{"compound": "Y5Ge2O12", "space_group": "C2/m, #12", "method": "SOGGA", "formation enthalpy [eV/atom]": -2.98}
{"compound": "Au3Zn", "space_group": "I4/mmm, #139", "method": "LDA", "formation enthalpy [eV/atom]": -0.13}
{"compound": "Cs2Rb2NaLi3S4", "space_group": "Fmm2", "method": "PET-OMat-S (machine-learned potential)", "formation enthalpy [eV/atom]": -1.15}
{"compound": "GaSnSe3", "space_group": "P-31m, #162", "method": "HSE06+D3(BJ)", "remark": "doubtful: it includes the strain energy of another functional's geometry", "formation enthalpy [eV/atom]": -0.37}